Calculated properties

ωB97M-V/C-PCM//B3LYP-D4 predicts that Ge-Te bond oxidation in an aqueous medium with Br2 as the oxidizing agent (GeTe represented by a GeH2(OH)-TeGeH3 cluster) (3 additional explicit water molecules, 1 M etchant, stepwise oxidation) (remark: this method missed its lab check; the change with temperature is unreliable; rough, as its top isn't a saddle) has a log10 of the Eyring rate per bond in s⁻¹ (80 °C, 1 mol/L of etchant) of 3.1. r²SCAN gives an O atom (neighbours Ga at 1.87 Å (which has 4 O), Ga at 1.89 Å (6 O), In at 2.11 Å (5 O); 2.99 Å from the defect) at an O vacancy holding one H (charge -1; as H on metal; the missing O was bonded to 2 Ga and 1 Zn; nearest metals Zn at 1.9 Å, Ga at 2.0 Å, Ga at 2.7 Å, Ga at 3.2 Å and In at 3.4 Å) in amorphous In-Ga-Zn-O (In:Ga:Zn = 1:3:2) (remark: not checked against measurements; a learned potential made the glass; metals trap two of the electrons, and in HSE06 such forms are almost never as stable as charge +1; without the cell's charged background, about 0.2 eV higher per unit of positive charge; with the core hole its sign may differ) an initial-state O 1s binding-energy shift (relative to its element's mean in the defect-free film) of -0.26 eV and an initial-state O 1s binding-energy shift (relative to the same atom without the defect) of -0.41 eV. rev-vdW-DF2 predicts that Mo substituting for one Pt atom at a depth of 4.6 Å in Pt(111) has a height of Mo above the clean surface's top atoms of -4.56 Å, a displacement of Mo from the lattice site of 0.02 Å, a distance from Mo to the nearest Pt of 2.72 Å, a Bader charge of Mo of 1.23 e and a largest displacement of a host atom of 0.06 Å. ωB97M-V//ωB97X-D3(BJ) predicts that the gas-phase ion-pair formation e⁻ + MgEtCl → MgCl⁻ + C2H5⁺ + e⁻ (remark: not checked against measurements) has a thermochemical threshold energy at 0 K of 8.86 eV. ωB97X-D3(BJ) gives gaseous BH(NHMe)2⁺ (doublet, cation of: bis(methylamino)borane) a B-H distance (center to ligand) of 1.186 Å, a B-N distance (center to ligand) of 1.424 Å, a H-B-N angle of 122 degrees and a N-B-N angle of 116 degrees. rev-vdW-DF2//r2SCAN+rVV10 predicts that the reaction Al* + 3 F* + Hhfac(g) → AlF2(hfac)(g) + HF(g) at the added Al atom (originally bonded to 5 F) on (01-12) face of α-AlF3 after addition of one AlF3 formula unit (1.92 nm² supercell) (remark: r2SCAN+rVV10 missed its lab check on which materials etch) has an overall reaction energy per atom removed of 2.05 eV. LAK on r2SCAN geometries gives a Zn atom (bonded to 5 O at 1.93 to 2.48 Å) in amorphous In-Ga-Zn-O (In:Ga:Zn = 4:2:3) (pristine, quenched model 5) (remark: such values missed their lab check; a learned potential made the glass) a quadrupole coupling C_Q of ⁶⁷Zn of -18.5 MHz. transition-state theory on r2SCAN+rVV10 gives the reaction C4H9S* + H* → BuSH at a full inhibitor layer of butanethiol (bound by BuSH + OH* → C4H9S* + H2O; 5.2 per nm²) on amorphous InGaZnO4 with 6.9 OH per nm² (1.16 nm² cell) (remark: this method missed its lab check on layers' densities and losses; one patch of a glass that a learned potential made; the slab has a lower form) a Arrhenius activation energy of the forward reaction (250 °C) of 1.12 eV, a log10 of the prefactor of the forward reaction in s⁻¹ (250 °C) of 12.9, a log10 of the rate constant of the forward reaction in s⁻¹ (250 °C) of 2.1, a log10 of the reverse rate constant in s⁻¹ (250 °C) of 12.0, a Arrhenius activation energy of desorption of the gaseous product (250 °C) of 0.84 eV and a log10 of the prefactor of desorption of the gaseous product in s⁻¹ (250 °C) of 17.9. HSE06-D3(BJ)//r2SCAN+rVV10 with a CCSD(T) cluster correction predicts that the reaction H(g) + Cl* → HCl(g) (abstraction by a radical) at a surface Ge atom on Cl-passivated Ge(001)-(2×1) (2.56 nm² supercell) (remark: not checked against measurements) has an adsorption energy before reaction (negative if bound) of -0.02 eV, a reaction energy (from the separated reactants to the separated products) of -0.93 eV, a reaction energy (from the separated reactants to the adsorbed products, before desorption) of -1.17 eV and a desorption energy of the gaseous product of 0.23 eV. rev-vdW-DF2//r2SCAN+rVV10 predicts that AlMe3 adsorbed on fluorinated wurtzite ZnO(0001), with 5.6 bridging F per nm² (molecular adsorption, coverage 0.92 nm⁻²) (remark: not checked against measurements; the slab has an unscreened polarization field; at best metastable, as a reacted form is lower in r2SCAN+rVV10; a bond of the surface opens) has an adsorption energy (against half a free Al2Me6 molecule) of -1.16 eV. optB88-vdW//rev-vdW-DF2 predicts that CH2CO adsorbed on the Ru (0001) facet (remark: the same calculation in rev-vdW-DF2 missed its lab check) has an adsorption energy (negative if bound) of -2.00 eV and a formation energy (against CH4(g), H2O(g) and H2(g)) of 1.78 eV. DD-PBE0 on HSE06 geometries predicts that the H-F pair (H_i–F_i) in monoclinic zirconia (P2_1/c) (charge +1, spin 1/2, about C1 symmetry, nucleus: Zr with 7 O at 2.07 to 2.24 Å, 2.19 Å from the atom with the most spin) (remark: the isotropic part is numerically unsure by about 3 MHz; the isotropic part lacks core polarization) has an isotropic ⁹¹Zr hyperfine coupling a of 9.78 MHz. HSE06-D3(BJ)//r2SCAN+rVV10 gives the reaction O-H* + MoO2Cl2 → O-MoO2Cl* + HCl at a full inhibitor layer of acetylacetone (enol) (bound by Hacac + OH* → C5H7O2* + H2O; 3.3 per nm²) on a-HfO2 slab with 6.7 surface OH per nm² (surface cell area 1.19 nm²) (remark: not checked against measurements; from a constrained structure, not a true saddle; one patch of a glass that a learned potential made) a transition-state energy (relative to the separated reactants) of 0.15 eV, an activation barrier (from the adsorbed state) of 0.94 eV and a shift of the transition-state energy by the inhibitor (inhibited less uninhibited surface, each at its best site) of 1.31 eV. r2SCAN+rVV10 predicts that a single Pb atom on freestanding graphene containing a 21.8° tilt grain boundary composed of 5-7 rings (adsorption minimum, periodically repeated 96-atom sheet) has a work function (on the atom's side) of 3.91 eV. Experimentally, GaP (F-43m) has a defect level above the valence band of 60 meV (for Mg, acceptor, Ga site) and a defect level above the valence band of 0.06 eV (for Mg, acceptor). r2SCAN with HSE06 band edges + a hydrogenic model with r2SCAN's band mass gives a substitutional Mg impurity at the Ga site (Mg_Ga) in gallium phosphide (remark: this method missed its lab check) a transition level above valence band (0/-1) of 0.06 eV and a transition level below conduction band (0/-1) of 2.20 eV. r2SCAN-D4//ωB97X-D3(BJ) predicts that cleavage of the CHCl–O bond in gas-phase HCOCl (remark: not checked against measurements; a ground state's spin is unsure) has a bond dissociation energy at 0 K of 7.78 eV.